Calculated properties

r²SCAN predicts that ErCoC2 (#38) has a shear modulus of elasticity of 107 GPa, a modulus of elasticity of 270 GPa, a negative ratio of transverse to axial strain of 0.26, a ρ_calc of 8.98 g cm⁻³, a bulk modulus (K) of 177 GPa and an A^U of 0.46.
r²SCAN predicts that ZrCr6Ge6 (#38) has a shear modulus of elasticity of 87.7 GPa, a modulus of elasticity of 197 GPa, a negative ratio of transverse to axial strain of 0.12, a ρ_calc of 7.09 g cm⁻³, a bulk modulus (K) of 84.8 GPa and an A^U of 0.14.